Simulation summary

According to PBE, Ge₂SiN₄ (space group Cc) (shear strain of +1.2% between the [100] and [010] directions) has an energy relative to the unstrained cell of 0.796 meV/atom and a shear stress of 1.935 GPa.
At the PET-OMat-S (machine-learned potential) level, an ultrathin sheet of ordered W₀.₅Mo₀.₅Se₀.₅STe₀.₅ (+1.6% uniaxial strain along the shortest lattice vector) shows an energy relative to the unstrained cell of 2.424 meV/atom and a uniaxial stress, positive in tension of 1.518 N/m.
According to LDA, Ge2SSe (space group Pmn21) (+1.2% biaxial strain in the (010) plane) has an energy relative to the unstrained cell of 1.758 meV/atom and a mean in-plane stress, positive in tension of 1.331 GPa.
According to LDA, ZrSiC₂ (space group R3m) (+2.25% [0001] uniaxial strain) has an energy relative to the unstrained cell of 6.579 meV/atom and a uniaxial stress, positive in tension of 7.321 GPa.
At the PET-OMAD-S (machine-learned potential) level, ordered Ge₀.₈₇₅Si₀.₁₂₅ (space group C2/m) ((001)-plane biaxial strain: -0.5%) shows an energy relative to the unstrained cell of 0.469 meV/atom and a mean in-plane stress, positive in tension of -0.695 GPa.
At the PET-OMAD-S+D3(BJ) (machine-learned potential) level, PtSnS₄ (space group P3̄m1) ((0001)-plane biaxial strain: +0.75%) (remark: doubtful: it relaxed to a cell whose proportions differ from the given one's by over 8%) shows an energy relative to the unstrained cell of 1.009 meV/atom and a mean in-plane stress, positive in tension of 1.163 GPa.
At the EAM (force field) level, AlCuAgPt (space group Pmmm) (+1.6% [010] uniaxial strain) (remark: doubtful: it relaxed to a cell whose proportions differ from the given one's by over 8%) shows an energy relative to the unstrained cell of 1.103 meV/atom and a uniaxial stress, positive in tension of 1.521 GPa.
At the PBEsol level, Na3N (space group P6/mmm) (+2.25% shear strain between [0001] and [1-100]) shows an energy relative to the unstrained cell of 0.309 meV/atom and a shear stress of 0.218 GPa.
At the rev-vdW-DF2 level, Ge3Br2I4 (space group P-3m1) (-1% biaxial strain in the (0001) plane) shows an energy relative to the unstrained cell of 1.056 meV/atom and a mean in-plane stress, positive in tension of -0.482 GPa.
According to PBEsol, In4AlP2Sb3 (space group R3m) (+2.25% biaxial strain in the (0001) plane) has an energy relative to the unstrained cell of 9.037 meV/atom and a mean in-plane stress, positive in tension of 2.114 GPa.
At the PBEsol level, high quartz (SiO₂) ([11̄00] axis strained by +1.5%, remaining dimensions unchanged) shows an energy relative to the unstrained cell of 1.695 meV/atom and a uniaxial stress, positive in tension of 2.961 GPa.
According to PET-MAD-S 1.6 (machine-learned potential), GeSi7 (space group Amm2) (-1% biaxial strain in the (100) plane) has an energy relative to the unstrained cell of 2.330 meV/atom and a mean in-plane stress, positive in tension of -1.858 GPa.